First-principles data

crystal  symmetry  case  theory  remark  γ_surf [J m-2]
intermetallic Ni2Cu  #141  (001) surface, 5.2 Å thick  PBEsol  -  2.30
Cd5Se3Te2  #160  (010) surface, 8.8 Å thick  HISS  doubtful: it includes the strain energy of another functional's geometry  0.28
intermetallic V7Co  #139  (100) surface, 10.3 Å thick  HSE06  doubtful: it includes the strain energy of another functional's geometry  2.88
intermetallic WCr  #74  (001) surface, 17.0 Å thick  OFR2  doubtful: it includes the strain energy of another functional's geometry  3.32
intermetallic BaMgCu2  #166  (11-20) surface, 9.0 Å thick  PBEsol  -  0.75
ScAl2Si2  P-3m1  (11-20) surface, 10.3 Å film  r2SCAN  -  1.15
francium lithium mercury selenide FrLiHgSe2  #119  (100) surface, 6.6 Å thick  PBEsol  -  0.41
intermetallic ScIr2Ga4  #166  (0001) surface, 6.9 Å thick  HSE06  doubtful: it includes the strain energy of another functional's geometry  1.48
L21 HfPd2Sn  -  (110) surface, 4.6 Å thick  PBEsol  -  1.45
yttrium titanium oxysulfide  #139  (101) surface, 11.1 Å thick  r2SCAN  -  1.06
hafnium mononitride  #194  (10-10) surface, 5.4 Å thick  r2SCAN+D3(BJ)  doubtful: it includes the strain energy of another functional's geometry  2.44
intermetallic VPt4  #87  (110) surface, 4.3 Å thick  AM05  doubtful: it includes the strain energy of another functional's geometry  2.79